First-principles data

A substitutional Te impurity at the Sb site in cubic ordered AlSb0.125As0.875 [F-43m] (ordered alloy, chemical potentials referenced to the elemental phases) was studied in r²SCAN with HSE06 band edges (remark: not checked against measurements), where its midgap formation energy equals -0.59 eV and its ground-state defect charge for E_F − E_V = E_g/2 equals 1 e.

An ordered monolayer of the thiol C12H26S (R-SH → RS* + ½ H2, R = dodecyl) on bare Ti(0001) was studied in rev-vdW-DF2 (remark: not checked against measurements; r2SCAN+rVV10's magnetism here may be an artefact; a small difference, which magnifies errors; at one density or more, without spin, though the layer may be magnetic), where its incremental reaction energy per added molecule (3.85 → 4.49 nm⁻², negative if exothermic) equals -2.9 eV and its incremental reaction energy per added molecule (4.49 → 5.39 nm⁻², negative if exothermic) equals -4.0 eV.

Within r2SCAN meta-GGA, an O atom (bonded to 2 In and 2 Ga; 3.95 Å from the defect) at an O vacancy (charge 0; the missing O was bonded to 1 In and 2 Ga; nearest metals Ga at 1.5 Å, In at 2.1 Å, Ga at 2.1 Å, In at 3.0 Å and In at 3.5 Å) in amorphous In-Ga oxide (In:Ga = 2:1) (remark: such values missed their lab check; a learned potential made the glass) is found to have a C_Q (e²qQ/h) of ¹⁷O of -2.36 MHz and a η (EFG) of 0.61.

Within HSE06 on r²SCAN+rVV10 geometries, polar Pca2₁ orthorhombic Hf0.5Zr0.5O2 ((011) film with ε_xx = ε_yy = -2% in the film plane, one Hf16Zr16O64 SQS supercell, homogeneous reversal via space group Pbcm, O atoms traversing the cation planes) is found to have a theoretical band gap (at the transition state) of 5.57 eV.

A substitutional Co impurity at the Sb site in rhombohedral antimony tritelluride was studied in r²SCAN+rVV10 with HSE06 band edges (remark: a charge may not be stable; a further charge may be stable; this method missed its lab check), where its lowest thermodynamically stable charge state equals -2 e.

The band of the Ru-O stretch of O bonded to Mo and Ru (one mode per cell) at the reacting site after the step MoO2Cl2 → MoO2Cl* + Cl* on Ru(0001), with a quarter layer of O in hcp hollows (2×2) (1.0 nm² cell) was studied in DFT (PBEsol) (remark: such values missed their lab check in r2SCAN+rVV10; the product may have lower forms), where its ω_harm equals 373 1/cm.

a-SiOC with 9% C and no H, with a single Mg interstitial (q = +2, E_F = E_g/2 above the VBM, average of the lowest-energy sites of all cells) was studied in r²SCAN+rVV10 on r²SCAN geometries (remark: not checked against measurements; the glass is a bond-switching model), where its solution energy relative to bulk Mg equals -0.11 eV and its solution energy relative to a free Mg atom equals -1.93 eV.

the surface reaction HCOOH(ad) → CHOH(ad) + O(ad) on ethylbenzene-modified Mo(321) (1.2 molecules nm⁻²) (1.67 nm² cell, PhEt: ethylbenzene) was studied in harmonic transition-state theory on rev-vdW-DF2 (remark: this method missed its lab check on clean surfaces' barriers), where its base-10 logarithm of the forward reaction rate constant in s⁻¹ at 200 °C equals 8.7, its base-10 logarithm of the forward reaction rate constant in s⁻¹ at 300 °C equals 9.5, its base-10 logarithm of the forward reaction rate constant in s⁻¹ at 400 °C equals 10.0 and its log10 of the site-normalized backward rate constant in s⁻¹ at unit coverages, 300 °C equals -1.3.

Within DD-r²SCAN + one-dimensional multiphonon theory with HSE06 coupling, a C–H defect pair (C(i)–H(i)) in 4H-carborundum [P63mc] (spin-polarized, total moment 1 μB at charge state 0 and 0 μB at charge state -1, not the lowest-energy structure but a metastable one at charge state -1) (remark: such values missed their lab check badly, and real capture can be far faster) is found to have a direct MPE electron capture cross section at 300 K (initial charge 0) of 3.8e-16 cm².

The etch step (*Ge)GeH(OH)2 + HCl(g) → *GeH + GeHCl(OH)2(g) (HCl breaking the last Ge-Ge back bond) on hydrogen-terminated germanium (111) with one Ge-H bond per top-layer atom (A_cell = 1.25 nm²) was studied in HSE06-D3(BJ)//r²SCAN+rVV10 with a ωB97M-V cluster correction (remark: not checked against measurements), where its reactant adsorption energy (negative if bound) equals -0.32 eV, its reaction energy from separated reactants to separated products equals -0.09 eV, its final-state energy relative to the separated reactants (products still adsorbed) equals -0.38 eV and its desorption energy of the gas-phase product equals 0.29 eV.

Within DD-RSH-CAM, the C interstitial in cubic ordered Mg0.75Cd0.25Te [P-43m] (alloy with an ordered atomic arrangement) (remark: a lower state may be missing; spin-orbit coupling matters here, and is left out; this method missed its lab check) is found to have an E(3+/+) - E_VBM of 0.47 eV, an E_CBM - E(3+/+) of 2.89 eV, an E(+/0) - E_VBM of 1.24 eV, an E_CBM - E(+/0) of 2.12 eV, an E(0/-) - E_VBM of 2.32 eV and an E_CBM - E(0/-) of 1.03 eV.

Within r²SCAN-D4//rev-vdW-DF2, the sublimation Ba2(C9H19N4)4(s) → Ba2(C9H19N4)4(g) (C9H19N4 has SMILES CC(=CC(C)=NN(C)C)[N-]N(C)C) (molecular crystal, space group P-1, Z = 1 in the primitive cell) (remark: the same calculation in rev-vdW-DF2 missed its lab check on differences between like compounds) is found to have a static-lattice sublimation energy of 201.0 kJ mol⁻¹, a Δ_subH at 298 K of 197.7 kJ mol⁻¹ and a D4 dispersion contribution to the static sublimation energy of 140.0 kJ mol⁻¹.

Within HSE06-D3(BJ)//r²SCAN+rVV10, the etch step *Ga + *NH + HF(g) + HF(g) → *Ga-F + *NH-H + HF(g) (HF splitting its H-F bond over Ga and NH, with a second HF as the proton's relay) on NH2- and H-covered (10-10) face of GaN (one NH2 on each topmost gallium, one H on each topmost nitrogen) (A_cell = 0.99 nm²) (remark: not checked against measurements; other bonds change too) is found to have a reaction energy from separated reactants to separated products of -0.23 eV.

Within PW6B95-D3(BJ)//ωB97X-D3(BJ), an intermediate of the gas-phase reaction Mo(N(CH3)2)4 + Si(NH2)4 → Mo(N(CH3)2)3(NH2) + Si(NH2)3(N(CH3)2) (singlet, with both the old and the new bonds; second reactant: a molecular model of an amino group; surface modeled: silicon nitride) (remark: not checked against measurements; spin-contaminated) is found to have a relative enthalpy at 298 K (vs. separated reactants) of -9.6 kJ mol⁻¹.

The band of the C-C stretch of CH2 bonded to C and Si (mixed with the C-C stretch of CH3 bonded to C; rock of CH3 bonded to C; the lower in wavenumber of 2 such; one mode per cell) at the reacting site after the step N-H* + Si(nPr)(OMe)3 → N-Si(nPr)(OMe)2* + MeOH on (0001) face of beta-Si3N4 carrying 6.0 NH2 sites and 6.0 NH sites per nm² (1.5 nm² per periodic cell) was studied in rev-vdW-DF2 (remark: not checked against measurements; the product may have lower forms), where its infrared intensity I_⊥ (per cell, field perpendicular to the surface plane) equals 0.1 km/mol.

Within r²SCAN+rVV10//rev-vdW-DF2, Ir(CH2CHCH2)(CO)3* dissociation to Ir(CH2CHCH)(CO)3* + H* at the (111) surface of iridium (remark: the same calculation in rev-vdW-DF2 missed its lab check; a bond is so stretched that an adsorbate may be little more than its pieces; a ligand is bound by another atom than usual; the barrier may be far too high, as the path may not begin at the reactant's lowest pose; it probably has a faster way to split) is found to have an activation energy (E_a) relative to the adsorbed reactant state of 0.59 eV.

A substitutional H impurity at the O site in alpha-aluminium oxide (off-site H (H_i-vacancy-like), q = -2, total spin moment 1 μ_B) was studied in DFT (PBEsol), where its H self-force constant along the softest principal axis equals 3.4 eV/Å², its intermediate principal value of the onsite force-constant tensor Φ_ii of the hydrogen atom equals 6.6 eV/Å² and its largest eigenvalue of the on-site force-constant matrix of H equals 9.9 eV/Å².

the reactant complex of the gas-phase abstraction MoO2(acac)2 + CH3 → MoO2(CH3C(O)CHC(CH2)O)(acac) + CH4 (doublet; acac: acetylacetonate) was studied in PBE0-D3(BJ)//ωB97X-D3(BJ) (remark: not checked against measurements), where its relative enthalpy at 298 K (vs. separated reactants) equals -8.5 kJ mol⁻¹.

Within optB88-vdW on rev-vdW-DF2 geometries, an ordered monolayer of the thiol C11H25NS (R-SH → RS* + H*, R = 11-aminoundecyl, H* on a surface anion) on bare wurtzite ZnO(10-10) (remark: this kind of calculation missed its lab check) is found to have a grafting density σ with minimum energy per molecule (σ = 2.98, 3.98 or 4.47) of 2.98 molecules/nm².

An O atom (bonded to 3 Ga; 3.80 Å from the defect) at an O vacancy (charge +2; the missing O was bonded to 2 Ga and 1 Zn; nearest metals Ga at 2.1 Å, Ga at 2.5 Å, Zn at 2.6 Å, Ga at 2.9 Å and Ga at 3.3 Å) in a-Ga-Zn-O (cation ratio Ga:Zn = 5:1) was studied in r2SCAN meta-GGA (remark: not checked against measurements; a learned potential made the glass; includes a lasting rearrangement of the glass; without the cell's charged background, about 0.2 eV higher per unit of positive charge; with the core hole its sign may differ), where its O 1s binding energy shift in the initial-state approximation, relative to the O mean in the pristine film equals 0.43 eV and its O 1s binding energy shift without final-state effects, relative to the same atom in the absence of the defect equals -0.16 eV.

Within r2SCAN meta-GGA, an O atom (bonded to 4 In; 3.91 Å from the defect) at an O vacancy (charge 0; the missing O was bonded to 1 In and 2 Zn; nearest metals Zn at 1.7 Å, In at 1.8 Å, Zn at 2.4 Å, In at 3.5 Å and In at 3.5 Å) in a-In-Zn-O (cation ratio In:Zn = 2:1) (remark: such values missed their lab check; a learned potential made the glass; includes a lasting rearrangement of the glass; the sign means little, as η is near 1) is found to have a C_Q (e²qQ/h) of ¹⁷O of 2.41 MHz and a η (EFG) of 0.99.

Within r²SCAN ΔSCF, an O atom (neighbours Zn at 1.95 Å (which has 4 O), Zn at 1.98 Å (4 O), In at 2.09 Å (5 O), In at 2.21 Å (5 O)) in amorphous In-Zn oxide (In:Zn = 1:2) (defect-free, quenched sample 3) (remark: not checked against measurements; a learned potential made the glass) is found to have an O 1s core-level binding energy shift relative to the O average in the defect-free film of 0.08 eV.

Within r²SCAN-D4//ωB97X-D3(BJ), the gas-phase dissociative electron attachment e⁻ + NbCl4(OtBu) → NbCl3(OtBu) + Cl⁻ (remark: not checked against measurements) is found to have a minimum energy thermochemically required for the reaction at 0 K of -0.14 eV.

A loss peak (mostly the C-C stretch of CH3 bonded to C) in the infrared difference spectrum (after less before, reacting groups only, field normal to the surface, 20 cm-1 line width) of the step O-H* + O-SiH2(NHtBu)* → (O)2SiH2* + tBuNH2 (earlier: SiH2(NHtBu)2 binds at O-H and loses NHtBu as tBuNH2) on amorphous InGaZnO4 with 6.9 OH per nm² (1.2 nm² cell) was studied in r²SCAN+rVV10 (remark: such values missed their lab check in r2SCAN+rVV10; one small patch, and a learned potential made the glass; the product may have lower forms), where its ω_harm equals 1240 1/cm.